Simulation summary

low-cristobalite SiO2(101) (single-silanol coverage: 4.9 nm⁻²), band of the bend of CH bonded to two C (mixed with the C-C stretch of CH bonded to two C; O-C stretch of CH3 bonded to O; the 3rd highest in wavenumber of 8 such; one mode per cell) at the reacting site after the step O-H* + SiPh(OMe)3 → O-SiPh(OMe)2* + MeOH, 1.6 nm² cell by r²SCAN+rVV10 (remark: such values missed their lab check in r2SCAN+rVV10; the product may have lower forms) => harmonic vibrational wavenumber ν̃ 1098 cm-1